Calculated properties

| formula | space group | system | functional | remark | ¹¹⁵In isotropic hyperfine constant [MHz] | ¹¹⁵In dipolar hyperfine coupling T (A∥ = A_iso + 2T) [MHz] |
|---|---|---|---|---|---|---|
| zinc-blende InP | F-43m, No. 216 | P_In–V_In complex, charge 0, spin 1/2, about Cs symmetry, nucleus: In with 4 P at 2.51 to 2.73 Å, 6.27 Å from the atom with the most spin, mean of 2 alike | DD-PBE0 on HSE06 geometries | a lower, rearranged state exists; the isotropic part lacks core polarization | 52.3 | 4.13 |